Calculated properties

La2YAlO6 (space group I4/m) by N12 (remark: doubtful) => hole mass (harmonic mean over directions) 2.132 m_e
MgAt₂ (space group I4̄2d) by DFT-r2SCAN => energy of formation -1.22 eV per atom
Fe5Co6Pb (space group Immm) by PBEsol+DMFT => largest lasting moment of a d shell in the paramagnet 2.455 μB, largest instantaneous moment of a d shell 2.703 μB
As₂S₇ (space group P1̄), same cell size and shape as P₂S₇ by PBE0 => calculated smallest direct gap 2.819 eV
C₅H₇Br₂N₅ (space group Pnma) by r²SCAN+D3(BJ)+SOC => energy of formation -0.26 eV per atom
Cu₃AsS₄ (space group P4̄3m), +2% isotropic strain within the (111) plane by DFT-r2SCAN => lattice constant a 5.303 Å, density 4.390 g/cm³, mean distance to the nearest neighbour 2.277 Å, shortest distance from S to its first shell of neighbours 2.275 Å, longest distance from S to its first shell of neighbours 2.332 Å, strain normal to the (111) plane -1.521 % [experiment: unstrained Cu3AsS4 (enargite, Pmn21): density 4.4 g/cm³ (mineral, specific gravity)]
Mo₂Se₃Te (space group Cm) by r²SCAN+D3(BJ) => energy of formation -0.53 eV per atom
Mg₃NbIr₄ (space group Cmmm) by HISS => density of states within about 0.4 eV of the Fermi level 0.226 states/eV per atom
cubic Cs₂CuSbCl₆ by MACE-MPA-0 (machine-learned potential) => volume 29.6 Å³ per atom
In₂AlN₃ (space group I4/mmm) by DFT-HSE06 => calculated band gap 1.95 eV
ZrTi₂Si₂ (space group P4/mbm) by DFT-PBEsol => volume 15.9 Å³ per atom
wolframite indium tantalate by mBEEF => hole mass (harmonic mean over directions) 2.085 m_e, median energy of the optical transitions 8.164 eV
Y2NiPdAs2 (space group Pmc21), -0.8% uniaxial strain along [010] by PBEsol+DMFT => largest lasting moment of a d shell in the paramagnet 0.042 μB, largest instantaneous moment of a d shell 0.963 μB, mass enhancement of the quasiparticles 1.051
Co₄P₄Se₃S (space group R3) by DFT-r2SCAN => volume 14.2 Å³ per atom
Ba5As2OTe (space group P4/mmm) by MACE-MPA-0 (machine-learned potential) => bulk modulus 35 GPa
Hf₄CoGa₃ (space group Pmm2) by DFT-PBEsol => energy of formation -0.50 eV per atom
Hg₂Li₂SrP₂ (space group R3̄m) by WC => density of states within about 0.2 eV of the Fermi level 0.562 states/eV per atom
CaSbAsO₆ (space group P312) by RPA@r²SCAN => energy of formation -2.05 eV per atom
FeCo₃ (space group P6₃/mmc) by DFT-HSE06 => volume 12.3 Å³ per atom
Ge₃In₂Te₆ (space group R3̄m), same cell size and shape as Ge₃Bi₂Te₆ by DFT-HSE06 => calculated band gap 0.27 eV
Sc₆C (space group P3̄1m) by DFT-r2SCAN => bulk modulus 59 GPa
VFeGa (space group I4mm) by DFT-r2SCAN => elastic constant C13 166.9 GPa, elastic constant C33 241.1 GPa, elastic constant C44 109.6 GPa, Poisson's ratio (Hill average) 0.295, longitudinal speed of sound in a polycrystal 6.410 km/s, transverse speed of sound in a polycrystal 3.454 km/s
Mg₂Hg₃Zn₂Te₇ (space group R3m) by DFT-r2SCAN => volume 33.0 Å³ per atom
AgAlOSe (space group P4/nmm) by DFT-r2SCAN (remark: doubtful: it includes the strain energy of another functional's geometry) => energy of formation -1.12 eV per atom